Computed values

[r²SCAN+rVV10] dimer-reconstructed Si(100)-(2×1) surface with each dimer atom capped by one Cl, etch step (*Si)2(*SiCl)SiCl + Br(g) → Si-Br-Si, with the radical bridging the two atoms whose bond has parted (Br• breaking the Si-Si dimer bond), 1.18 nm^2 surface supercell (remark: other bonds change too; the saddle covers only part of the step; without the halogen atom's spin-orbit coupling): zero-point contribution to the energy of the transition state above the separated reactants = 0.00 eV